Simulation summary

- gas-phase dissociative electron attachment e⁻ + Pt(OH)(dmap) → Pt(dmap) + OH⁻, dmap: 1-dimethylamino-2-propoxo: r2SCAN-D4//ωB97X-D3(BJ) (remark: not checked against measurements) thermodynamic threshold energy at 0 K 2.54 eV
- gas-phase dissociative ionization e⁻ + In(MeCp)Me → InMe⁺ + MeCp + 2 e⁻: CCSD(T)//ωB97X-D3(BJ) (remark: not checked against measurements) thermodynamic threshold energy at 0 K 8.55 eV
- gas-phase dissociative electron attachment e⁻ + WCl4(OiPr)2 → WCl4(OiPr) + OiPr⁻: r2SCAN-D4//ωB97X-D3(BJ) (remark: not checked against measurements) thermodynamic threshold energy at 0 K 1.50 eV
- the gas-phase dissociative electron attachment e⁻ + GaCl2(hfac) → GaCl(hfac)⁻ + Cl, hfac: hexafluoroacetylacetonato: ωB97M-V//ωB97X-D3(BJ) (remark: not checked against measurements) thermodynamic threshold energy at 0 K 1.15 eV